Calculations on palladium copper arsenide (Pd₇CuAs₂) in I4/mmm with DFT-PBEsol yield a cell volume per atom of 15 A^3/atom.
Calculations on w-BN in P63mc with DFT-PBEsol yield a calculated largest eigenvalue gap in the neighborhood of the Fermi level of 4.962 eV and a calculated HOMO-LUMO gap of 4.962 eV. Experimentally, BN (hexagonal, P63/mmc) has a band gap of 5.95 eV.
With DFT-PBEsol, we obtain for the (100) surface of Pt2CuGa in I4/mmm (9.9 Å film) (remark: doubtful) an average DOS within approximately ±0.2 eV of the Fermi level of 0.408 states/eV per atom.
Calculations on a neutral Cl-on-Se antisite in C3Se2Cl4 in P21/m (36-atom cell) with r2SCAN+D3(BJ) yield a total magnetization of the cell of 1 μ_B and a max. atomic spin moment ms of 0.208 μ_B.
Calculations on a (101) slab of ScTi₂Ga₄ intermetallic in I4/mmm (12.5 Å thin film) with PET-OMat-S (machine-learned potential) yield a surface energy σ of 1.3 J/m2.
With DFT-PBEsol, we obtain for SnGe₂SiTe₄S₄ in P2 a hole eff. mass (directional harmonic avg.) of 0.739 m_0 and a formation energy referenced to the P4̄ phases of SnGe₂SiTe₈ and SnGe₂SiS₈ of 18.05 meV atom⁻¹.
Calculations on the (100) surface of ScRhPtIn in I-4m2 (6.4 Å film) with MACE-MPA-0 (machine-learned potential) yield a surface energy σ of 1.3 J/m2.
Calculations on yttrium palladium platinum silicide (Y₂Pd₂Pt₄Si) in C2/m with DFT (r2SCAN) yield a cell volume per atom of 18 A^3/atom.